Computed values

[r²SCAN] Ru2Al3 (I4/mmm, #139), free-standing [110] NW (diameter 0.77 nm), 15 atoms per repeat, as Al9Ru6: average bond length change upon relaxation from the ideal cut = -1.7 %, greatest width of the nanowire between atomic centres = 6.8 angstrom